Simulation summary

Within HSE06 on r²SCAN geometries, MgZnO2 (Pmc2₁) with 6.25% W substitution for Zn (1.3×10²¹ cm⁻³) (ordered alloy, periodic array of neutral dopants, at the undoped r2SCAN lattice, site symmetry 1, no spin-orbit coupling) (remark: not checked against measurements; another form is close in energy, and other methods may prefer it) is found to have a calculated average energy of the lowest in-gap majority-spin W d state, referenced to the valence band maximum of 2.01 eV, a calculated bottom of the lowest majority-spin W d level in the gap (above the valence band edge) of 2.01 eV, a calculated maximum energy of the lowest majority-spin W d band in the gap relative to the valence band maximum of 2.02 eV, an occupation of the lowest majority-spin W d level in the band gap of 100 % and a share on W of the lowest majority-spin W d level in the gap of 76 %.